| formula | symmetry | functional | result |
|---|---|---|---|
| Au2La3Zn3 | Cmcm | r2SCAN | electrons per atom (filled shells, Zn 3d) 9.9; band centre from the Fermi level (filled shells, Zn 3d) -7.40 eV |
| Ba2Np2O7 | Imma | r2SCAN+U | electrons per atom (filled shells, Ba 5p) 5.9; band centre from the valence band top (filled shells, Ba 5p) -12.03 eV; electrons per atom (filled shells, Np 6d) 1.6; band centre from the valence band top (filled shells, Np 6d) -4.13 eV; electrons per atom (filled shells, Np 5f) 3.6; band centre from the valence band top (filled shells, Np 5f) -1.90 eV |
| AlCDy3 | Pm-3m | r2SCAN | electrons per atom (filled shells, Dy 5d) 1.9; band centre from the Fermi level (filled shells, Dy 5d) -1.71 eV; electrons per atom (filled shells, Al 3p) 2.6; band centre from the Fermi level (filled shells, Al 3p) -0.98 eV; electrons per atom (filled shells, C 2p) 3.3; band centre from the Fermi level (filled shells, C 2p) -1.83 eV |
| Al3Nb12V | Pmmm | r2SCAN | electrons per atom (filled shells, Nb 4d) 4.3; band centre from the Fermi level (filled shells, Nb 4d) -1.82 eV; electrons per atom (filled shells, V 3d) 3.8; band centre from the Fermi level (filled shells, V 3d) -1.26 eV; electrons per atom (filled shells, Al 3p) 2.2; band centre from the Fermi level (filled shells, Al 3p) -2.43 eV |
| BO3SbSr3 | P63/mmc | r2SCAN | electrons per atom (filled shells, O 2p) 5.1; band centre from the valence band top (filled shells, O 2p) -4.16 eV |
| B6Ca3Co8 | Fmmm | r2SCAN | electrons per atom (filled shells, Co 3d) 7.9; band centre from the Fermi level (filled shells, Co 3d) -1.93 eV; electrons per atom (filled shells, B 2p) 2.7; band centre from the Fermi level (filled shells, B 2p) -3.66 eV |
| CdMnBr4 | R-3m | r2SCAN+U+rVV10 | electrons per atom (filled shells, Cd 4d) 10; band centre from the valence band top (filled shells, Cd 4d) -7.51 eV; electrons per atom (filled shells, Mn 3d) 5.2; band centre from the valence band top (filled shells, Mn 3d) -3.25 eV; electrons per atom (filled shells, Br 4p) 5.6; band centre from the valence band top (filled shells, Br 4p) -2.05 eV |
| In6Sn4Sr | P-6m2 | r2SCAN | electrons per atom (filled shells, Sn 5p) 2.7; band centre from the Fermi level (filled shells, Sn 5p) -2.82 eV |